{"compound": "Ba2Sr2Mg3", "space_group": "R-3m", "method": "r²SCAN", "DOS(E_F) [per eV per atom]": 0.82, "unrenormalised electronic heat capacity coefficient [mJ/(mol K²)]": 13.58}
{"compound": "orthorhombic Y₄CN", "space_group": "Imma, No. 74", "method": "r²SCAN", "DOS(E_F) [per eV per atom]": 0.52, "unrenormalised electronic heat capacity coefficient [mJ/(mol K²)]": 7.38}
{"compound": "monoclinic Ba₆IrO₂", "space_group": "C2/m, No. 12", "method": "r²SCAN+rVV10", "DOS(E_F) [per eV per atom]": 0.44, "unrenormalised electronic heat capacity coefficient [mJ/(mol K²)]": 9.45}
{"compound": "tetragonal BaSrRu₂Si₂", "space_group": "P4mm, No. 99", "method": "r²SCAN+rVV10", "DOS(E_F) [per eV per atom]": 0.42, "unrenormalised electronic heat capacity coefficient [mJ/(mol K²)]": 5.94}
{"compound": "tetragonal Co₂ZnSi", "space_group": "P4/mmm, No. 123", "method": "r²SCAN", "DOS(E_F) [per eV per atom]": 0.29, "unrenormalised electronic heat capacity coefficient [mJ/(mol K²)]": 2.76}
{"compound": "Ba4AgIn2", "space_group": "I4/mmm", "method": "r²SCAN", "DOS(E_F) [per eV per atom]": 0.79, "unrenormalised electronic heat capacity coefficient [mJ/(mol K²)]": 13.09}
{"compound": "YFeCoGe2", "space_group": "I-4m2", "method": "r²SCAN", "DOS(E_F) [per eV per atom]": 0.31, "unrenormalised electronic heat capacity coefficient [mJ/(mol K²)]": 3.60}
{"compound": "tetragonal Ba₂S", "space_group": "P4/nmm, No. 129", "method": "r²SCAN+rVV10", "DOS(E_F) [per eV per atom]": 0.53, "unrenormalised electronic heat capacity coefficient [mJ/(mol K²)]": 3.75}